r²SCAN+rVV10 gives tetragonal MnFeSe2 in P-4m2 (at 300 K) an ω at 50% κph accumulation of 42 cm-1 and an ω at 90% κph accumulation of 115 cm-1. r2SCAN gives Sr2PtSbO6 in C2/m (at 600 K) an ω at 50% κph accumulation of 57 cm-1 and an ω at 90% κph accumulation of 230 cm-1. r²SCAN+U gives double perovskite Sm2NiMnO6 (at 300 K) an ω at 50% κph accumulation of 57 cm-1 and an ω at 90% κph accumulation of 155 cm-1. r2SCAN predicts that Zn4Be3Si3O12S in P-43n (at 300 K) has an ω at 50% κph accumulation of 57 cm-1 and an ω at 90% κph accumulation of 104 cm-1.